Simulation summary

GaN, biaxially strained by -0.75% in the (0001) plane by DFT-PBEsol => lowest zone-centre optic mode frequency (negative when imaginary) 135.2 cm^-1, average κL at room temperature 244.7 W/m·K, κL perpendicular to c at room temperature 244.5 W/m·K, lattice thermal conductivity κL along c at room temperature 245.1 W/m·K, mean κ_lat of the monoisotopic crystal at room temperature 331.2 W/m·K [experiment: GaN (P63mc): thermal conductivity 2 W/(cm K) (single crystal, 1e+18 carriers per cm³, in the basal plane, 298 K, n-type, laser flash); unstrained GaN (P63mc): thermal conductivity 2.4 W/(cm K), or 240 W/(m K); unstrained GaN (wurtzite, P63mc): thermal conductivity 225 W/(m K) (along c, low defect density, natural isotopes)]